Relaxed structures from a DFT study of Ru on Si's site in SiC (P63mc); 4H polytype, on the hexagonal site of Si

They can include metastable forms, forms that only their symmetry keeps from distorting, and reference structures, such as a clean host or a free molecule. Many lattices were held, and may come from another functional. Learned potentials proposed many of the starting structures, and made any amorphous part.

A supercell with the defect (80 C, 1 Ru and 79 Si atoms, charge -1, net moment 1 μB), relaxed in HSE06:
160
Lattice="-6.1558 10.6622 0 7.6948 -2.6655 -10.0772 -12.3116 -5.3311 0" pbc="T T T"
Si -4.616 2.664 -10.05
Si -1.55 2.667 -10.055
Si -3.081 5.315 -10.058
C -6.156 -5.33 -8.192
C -3.076 -5.331 -8.193
C -7.696 -2.665 -8.191
C -4.616 -2.662 -8.193
C -1.536 -2.663 -8.193
C 1.54 -2.664 -8.186
C 4.616 -2.665 -8.19
C -9.235 0 -8.186
C -6.163 0 -8.191
C -3.075 0.004 -8.191
C 0.002 0.001 -8.185
C 3.076 0.001 -8.191
C -10.775 2.665 -8.191
C -7.699 2.661 -8.191
C -4.636 2.655 -8.155
C -1.524 2.659 -8.158
C 1.541 2.665 -8.184
C -6.152 5.333 -8.191
C -3.077 5.347 -8.161
C -0.001 5.332 -8.185
Si -4.617 -6.22 -7.56
Si -6.157 -3.552 -7.561
Si -3.075 -3.551 -7.564
Si 0 -3.555 -7.559
Si -7.696 -0.89 -7.557
Si -4.618 -0.88 -7.567
Si -1.54 -0.887 -7.558
Si 1.537 -0.889 -7.557
Si 4.614 -0.89 -7.562
Si -9.237 1.778 -7.557
Si -3.08 1.78 -7.552
Si 3.079 1.777 -7.557
Si -7.69 4.439 -7.565
Si -4.616 4.44 -7.552
Si -1.541 4.442 -7.551
Si 1.537 4.442 -7.556
Si -0.002 7.109 -7.557
Si -6.165 1.773 -7.545
Si 0.004 1.774 -7.545
Si -3.079 7.112 -7.546
C -7.702 -6.222 -5.679
C -9.233 -3.554 -5.661
C -6.159 -3.549 -5.674
C -3.072 -3.548 -5.679
C -10.773 -0.888 -5.66
C -7.697 -0.89 -5.661
C -4.62 -0.874 -5.687
C -1.541 -0.887 -5.662
C 1.535 -0.888 -5.662
C -12.313 1.779 -5.66
C -9.238 1.778 -5.661
C -6.164 1.775 -5.654
C -3.077 1.78 -5.656
C 0.005 1.775 -5.651
C -10.772 4.441 -5.672
C -7.686 4.437 -5.684
C -4.616 4.444 -5.657
C -1.537 4.445 -5.655
C -6.157 7.108 -5.662
C -3.08 7.113 -5.653
Si -4.613 -2.664 -5.055
Si -6.15 -5.325 -5.039
Si -10.769 -2.665 -5.035
Si -7.689 -2.668 -5.037
Si -1.544 -2.666 -5.039
Si -12.311 0.004 -5.036
Si -9.232 0.003 -5.037
Si -6.153 -0.001 -5.041
Si -3.083 0.001 -5.042
Si -0.001 -0.001 -5.035
Si 3.08 -0.002 -5.041
Si -13.851 2.673 -5.037
Si -10.773 2.675 -5.036
Si -7.697 2.671 -5.04
Si -4.62 2.666 -5.039
Si -1.537 2.668 -5.036
Si -9.234 5.339 -5.049
Si -6.159 5.329 -5.042
Si -3.078 5.334 -5.037
Si -4.619 7.998 -5.036
C -9.252 -5.334 -3.151
C -4.608 -2.561 -3.213
C -6.159 0.013 -3.151
C -3.072 0.018 -3.151
C -12.395 5.284 -3.186
C -9.143 5.29 -3.207
C -6.137 5.329 -3.15
C -10.771 -2.664 -3.146
C -7.694 -2.666 -3.146
C -12.308 0.002 -3.147
C -9.234 0 -3.148
C -0.005 0 -3.146
C -13.859 2.653 -3.149
C -10.773 2.669 -3.145
C -7.687 2.658 -3.15
C -4.615 2.666 -3.148
C -1.535 2.671 -3.147
C -3.074 5.328 -3.147
C -7.692 7.998 -3.149
C -4.619 7.996 -3.147
Si -7.706 -4.45 -2.514
Si -10.778 -4.443 -2.52
Si -12.307 -1.773 -2.52
Si -9.228 -1.776 -2.519
Si -6.152 -1.768 -2.52
Si -3.073 -1.759 -2.525
Si -13.85 0.885 -2.52
Si -10.769 0.894 -2.519
Si -7.693 0.891 -2.52
Si -4.616 0.89 -2.521
Si -1.538 0.895 -2.52
Si -15.39 3.553 -2.521
Si -12.323 3.551 -2.513
Si -9.225 3.555 -2.517
Si -6.154 3.555 -2.52
Si -3.077 3.554 -2.52
Ru -10.764 6.231 -2.514
Si -7.676 6.216 -2.521
Si -4.609 6.219 -2.52
Si -6.158 8.884 -2.518
C -10.774 -4.443 -0.624
C -12.31 -1.776 -0.624
C -9.23 -1.777 -0.623
C -6.151 -1.777 -0.623
C -13.851 0.887 -0.624
C -10.77 0.891 -0.623
C -7.691 0.889 -0.623
C -4.616 0.889 -0.623
C -1.539 0.889 -0.623
C -15.392 3.553 -0.625
C -12.315 3.552 -0.616
C -9.23 3.556 -0.62
C -6.155 3.555 -0.623
C -3.077 3.554 -0.624
C -13.853 6.216 -0.617
C -7.696 6.217 -0.62
C -4.616 6.219 -0.622
C -9.236 8.882 -0.624
C -6.157 8.884 -0.621
C -10.782 6.21 -0.446
Si -10.771 -2.666 -0.004
Si -7.688 -2.669 -0.004
Si -12.31 0.001 -0.003
Si -9.231 0.001 -0.004
Si -6.155 -0.005 -0.002
Si -3.08 -0.007 -0.004
Si -0.002 -0.002 -0.003
Si -13.853 2.666 -0.002
Si -10.772 2.672 -0.003
Si -7.697 2.667 -0.002
Si -4.619 2.664 -0.003
Si -1.539 2.665 -0.003
Si -15.39 5.329 -0.002
Si -6.161 5.331 -0.001
Si -3.079 5.33 -0.003
Si -7.701 7.992 -0.002
Si -4.619 7.996 -0.001
